Computed values

1. CsPN2 (Fd-3m): PBEsol (remark: without LO-TO splitting) top optical phonon 1186 cm⁻¹
2. Ti2Cr (Cmcm), +2.4% uniaxial strain along [010]: HSE06 (remark: without LO-TO splitting) top optical phonon 313 cm⁻¹
3. Ag3SSe3Ta (R3m, No. 160), -0.75% biaxial strain in the (0001) plane: r2SCAN (remark: without LO-TO splitting) top optical phonon 384 cm⁻¹
4. AsB2Bi3Ga2 (C2, No. 5): r2SCAN (remark: without LO-TO splitting) top optical phonon 542 cm⁻¹
5. Fe2MnNi (I4/mmm, No. 139), +2% biaxial strain in the (001) plane, other dimensions held: PBEsol (remark: doubtful; without LO-TO splitting) top optical phonon 254 cm⁻¹
6. AgCl6CsSn (P312, No. 149), +2.25% shear strain between [11-20] and [1-100]: r2SCAN (remark: without LO-TO splitting) top optical phonon 296 cm⁻¹
7. MgSnPbTe3 (Imm2): r2SCAN (remark: without LO-TO splitting) top optical phonon 179 cm⁻¹
8. InMg4Zn2 (R-3m, No. 166): PBEsol (remark: without LO-TO splitting) top optical phonon 245 cm⁻¹